We ran CCSD(T)//ωB97X-D3(BJ) on InClI2 + HI → InI3 + HCl (gas-phase protonolysis) (remark: the same calculation in ωB97M-V missed its lab check on activation energies; its basis overbinds saddles with such heavy atoms, so the barrier is probably too low) and found that its enthalpy of activation at 298 K (singlet pathway, from separated reactants) is -17.4 kJ mol⁻¹.
When the gas-phase reaction Ni(tmeda)Cl2 + Cl → Ni(CH3N(CH2)CH2CH2N(CH3)CH3)Cl2 + HCl (tmeda: tetramethylethylenediamine) is calculated with PBE0-D3(BJ)//ωB97X-D3(BJ) (remark: the same calculation in ωB97M-V missed its lab check on activation energies; spin-contaminated; part of the path wasn't followed, so the barrier may be higher; a lower saddle may exist), the ΔH‡(298 K) relative to separated reactants on the doublet surface is 42.1 kJ mol⁻¹.
We ran PBE0-D3(BJ)//ωB97X-D3(BJ) on the Al(CH2)(CH3)Cl + OH abstraction channel of the gas-phase O + Al(CH3)2Cl reaction (remark: the same calculation in ωB97M-V missed its lab check on activation energies; the saddle lies below the separated products) and found that its Δ‡H at 298 K (triplet PES, referenced to separated reactants) is -115.0 kJ mol⁻¹.
We ran PW6B95-D3(BJ)//ωB97X-D3(BJ) on Al(C2H5)3 + CH3CH2OH → Al(CH3CH2O)(C2H5)2 + C2H6 (gas-phase protonolysis) (remark: the same calculation in ωB97M-V missed its lab check on activation energies) and found that its enthalpy of activation at 298 K (singlet pathway, from separated reactants) is -27.0 kJ mol⁻¹.